We ran SG4 on 4Hb-TaS2 and found that its density of states within about 0.4 eV of the Fermi level is 0.511 states/eV per atom.
When cubic yttrium indium nitride YIn3N4 (space group Pm-3m) is calculated with PBEsol, the density of states within about 0.4 eV of the Fermi level is 0.211 states/eV per atom.
When the (110) surface plane of tetragonal MgTaPt2 intermetallic (space group P4/mmm) (8.1 Å thick layer) is calculated with HISS+SOC (remark: doubtful: it includes the strain energy of another functional's geometry), the surface energy is 2.21 J/m².
When the (001) surface plane of monoclinic As1 Au1 Te1 (space group C2/m) (13.1 Å thick layer) is calculated with LDA, the work function is 4.42 eV.
We ran LDA on the (100) surface plane of orthorhombic calcium platinum hydride CaPtH4 (space group Immm) (11.6 Å thick layer) and found that its electron affinity is 4.22 eV.
We ran LDA on a (11-20) film of KZnP (about 8 Å thick, with Cs for the outermost K) and found that its ionization potential is 3.17 eV.
We ran r2SCAN+D3(BJ) on a two-dimensional (2D) nanosheet of monoclinic Ag1 Ga1 P2 S6 (space group C2) (number of layers: 2) and found that its cleavage energy is 0.31 J/m².
We ran HSE12s on the (100) surface plane of orthorhombic Pd6CuAl2 intermetallic (space group Fmmm) (8.0 Å thick layer) and found that its density of states within about 0.2 eV of the Fermi level is 0.236 states/eV per atom.
When trigonal As1 Ga3 N2 (space group P3m1) is calculated with PBEsol, the density of states within about 0.4 eV of the Fermi level is 0.140 states/eV per atom.
We ran HSEsol on the (001) surface plane of orthorhombic Nb8Fe intermetallic (space group Fmmm) (13.6 Å thick layer) and found that its work function is 4.81 eV.
We ran r2SCAN+SOC on the (110) surface plane of monoclinic Ta2WMo6 intermetallic (space group C2/m) (8.4 Å thick layer) and found that its work function is 3.98 eV.
When tetragonal Ca3LaSn12 intermetallic (space group P4/mmm) is calculated with PBEsol, the density of states within about 0.4 eV of the Fermi level is 0.448 states/eV per atom.